Hf diffusion along the Σ11 (113)[1-10] symmetric tilt grain boundary in fcc Rh; RPBE (remark: the same calculation in r2SCAN missed its lab check); migration energy of the Hf–vacancy pair on Rh sites along [1-10] 1.34 eV; migration energy of the Hf–vacancy pair on Rh sites along [33-2] 2.07 eV